First-principles data

PET-OMAD-S (machine-learned potential) run on SiPb (#194) finished: formation energy from the elements = 0.54 eV per atom
rev-vdW-DF2 run on h-boron nitride (#194), biaxially strained by +1.5% in the (0001) plane finished: energy relative to the unstrained structure = 12.78 meV per atom, mean in-plane normal stress in the tension-positive convention = 15.06 GPa